compound  symmetry  case  theory  remark  result
3C-CSi  -  Cu_i defect, defect charge +1, carrier-phonon scattering not included  HSE06 (partly with r2SCAN force constants) + T-matrix and Boltzmann transport  the same calculation in r2SCAN missed its lab check on dopants that give free carriers; the defect's scattering is probably a little low; may not be converged in the phonon mesh  defect concentration for a 10% reduction in lattice thermal conductivity at room temperature 2.3e+18 per cm³; defect concentration for a 50% reduction in lattice thermal conductivity at room temperature 6.1e+19 per cm³
α-Al2O3  -  Sb_Al defect, defects of charge +2, no scattering by free electrons or holes, mean over crystal directions  PBEsol (partly with r2SCAN force constants) + T-matrix and Boltzmann transport  the same calculation in r2SCAN missed its lab check on dopants that give free carriers; the defect's scattering is probably a little low  defect concentration for a 10% reduction in lattice thermal conductivity at room temperature 2.4e+19 per cm³; defect concentration for a 50% reduction in lattice thermal conductivity at room temperature 4e+20 per cm³
zincblende InP  No. 216  Ni_i defect, uncharged  PBEsol (partly with r2SCAN force constants) + T-matrix and Boltzmann transport  the same calculation in r2SCAN missed its lab check  defect concentration for a 10% reduction in lattice thermal conductivity at room temperature 2.3e+18 per cm³; defect concentration for a 50% reduction in lattice thermal conductivity at room temperature 4.1e+19 per cm³
zincblende AsGa  No. 216  Au_Ga defect, defect charge -2, carrier-phonon scattering not included  PBEsol (partly with r2SCAN force constants) + T-matrix and Boltzmann transport  the same calculation in r2SCAN missed its lab check on dopants that give free carriers; the defect's scattering is probably a little low; from a small supercell, whose images affect the defect strongly  defect concentration for a 10% reduction in lattice thermal conductivity at room temperature 4.7e+18 per cm³; defect concentration for a 50% reduction in lattice thermal conductivity at room temperature 1.2e+20 per cm³
β-Si3N4  P63/m  interstitial Fe, charge +1, 3 unpaired electrons, no free-carrier scattering, averaged over directions  r2SCAN + T-matrix and Boltzmann transport  this method missed its lab check on dopants that give free carriers; the defect's scattering is probably a little low; leaves out scattering by the defect's spin or reorientation; this method makes the pure crystal's conductivity far too high; a defect's relative effect may be much too large  defect concentration for a 10% reduction in lattice thermal conductivity at room temperature 1.2e+19 per cm³; defect concentration for a 50% reduction in lattice thermal conductivity at room temperature 3.5e+20 per cm³
bixbyite In2O3  Ia-3  C on O's site, charge +4, C relaxed off the site, like an interstitial beside a vacancy, no free-carrier scattering  r2SCAN + T-matrix and Boltzmann transport  this method missed its lab check on dopants that give free carriers; the defect's scattering is probably a little low; the change in the bonds probably reaches beyond the atoms calculated; rough, as an atom is too loosely held to be harmonic  defect concentration for a 10% reduction in lattice thermal conductivity at room temperature 1.3e+19 per cm³; defect concentration for a 50% reduction in lattice thermal conductivity at room temperature 2.3e+20 per cm³
ZnInGaO4 (zinc indium gallium oxide)  R3m, #160  B substituting for Zn, ordered model, charge +1, no free-carrier scattering, averaged over directions  r2SCAN + T-matrix and Boltzmann transport  this method missed its lab check on dopants that give free carriers; the defect's scattering is probably a little low; the real, disordered material conducts heat much less well  defect concentration for a 10% reduction in lattice thermal conductivity at room temperature 3.6e+19 per cm³; defect concentration for a 50% reduction in lattice thermal conductivity at room temperature 8.7e+20 per cm³
zinc-blende BP  F-43m  Ge on B's site, charge +1, no free-carrier scattering  r2SCAN + T-matrix and Boltzmann transport  this method missed its lab check on dopants that give free carriers  defect concentration for a 10% reduction in lattice thermal conductivity at room temperature 1.5e+18 per cm³; defect concentration for a 50% reduction in lattice thermal conductivity at room temperature 3.9e+19 per cm³
wurtzite GaN  No. 186  Se_N defect, defects of charge +1, no scattering by free electrons or holes, mean over crystal directions  PBEsol (partly with r2SCAN force constants) + T-matrix and Boltzmann transport  the same calculation in r2SCAN missed its lab check on dopants that give free carriers; the defect's scattering is probably a little low  defect concentration for a 10% reduction in lattice thermal conductivity at room temperature 6.5e+18 per cm³; defect concentration for a 50% reduction in lattice thermal conductivity at room temperature 1.1e+20 per cm³
BN  No. 216  vacant N lattice site, defect charge +1, carrier-phonon scattering not included  r2SCAN + T-matrix and Boltzmann transport  this method missed its lab check on dopants that give free carriers; the defect's scattering is probably a little low; a lower structure may have been missed; this charge state may not be the stable one  defect concentration for a 10% reduction in lattice thermal conductivity at room temperature 6e+18 per cm³; defect concentration for a 50% reduction in lattice thermal conductivity at room temperature 9.4e+19 per cm³
2H-AlN  -  Sb_Al defect, defects of charge +2, no scattering by free electrons or holes, mean over crystal directions  HSE06 (partly with r2SCAN force constants) + T-matrix and Boltzmann transport  the same calculation in r2SCAN missed its lab check on dopants that give free carriers; the defect's scattering is probably a little low  defect concentration for a 10% reduction in lattice thermal conductivity at room temperature 2.7e+18 per cm³; defect concentration for a 50% reduction in lattice thermal conductivity at room temperature 4.9e+19 per cm³
diamond (C)  -  H_i defect, defect charge -1, carrier-phonon scattering not included  HSE06 (partly with r2SCAN force constants) + T-matrix and Boltzmann transport  the same calculation in r2SCAN missed its lab check on dopants that give free carriers; from a small supercell, whose images affect the defect strongly  defect concentration for a 10% reduction in lattice thermal conductivity at room temperature 4.9e+18 per cm³; defect concentration for a 50% reduction in lattice thermal conductivity at room temperature 7.7e+19 per cm³
baddeleyite (O2Zr)  -  In_Zr defect, defects of charge -1, no scattering by free electrons or holes, mean over crystal directions  r2SCAN + T-matrix and Boltzmann transport  this method missed its lab check on dopants that give free carriers; the defect's scattering is probably a little low; the host's anharmonic force constants fit less well than usual  defect concentration for a 10% reduction in lattice thermal conductivity at room temperature 1.8e+20 per cm³
alpha-BeO  -  Cl_O defect, defects of charge +1, no scattering by free electrons or holes, mean over crystal directions  HSE06 (partly with r2SCAN force constants) + T-matrix and Boltzmann transport  the same calculation in r2SCAN missed its lab check on dopants that give free carriers; the defect's scattering is probably a little low  defect concentration for a 10% reduction in lattice thermal conductivity at room temperature 9.7e+18 per cm³; defect concentration for a 50% reduction in lattice thermal conductivity at room temperature 1.2e+20 per cm³
wurtzite OZn  No. 186  Fe_Zn defect, charge state +1, 5 unpaired electrons, free-carrier scattering neglected, directionally averaged  PBEsol (partly with r2SCAN force constants) + T-matrix and Boltzmann transport  the same calculation in r2SCAN missed its lab check on dopants that give free carriers; the defect's scattering is probably a little low; leaves out scattering by the defect's spin or reorientation  defect concentration for a 10% reduction in lattice thermal conductivity at room temperature 1.5e+20 per cm³
diamond cubic Si  Fd-3m  Zn on Si's site, neutral, 2 unpaired electrons  r2SCAN + T-matrix and Boltzmann transport  this method missed its lab check; leaves out scattering by the defect's spin or reorientation; rough, as its electronic state depends on the k-points; sensitive to a small gap between the defect's levels  defect concentration for a 10% reduction in lattice thermal conductivity at room temperature 3.3e+18 per cm³; defect concentration for a 50% reduction in lattice thermal conductivity at room temperature 6.4e+19 per cm³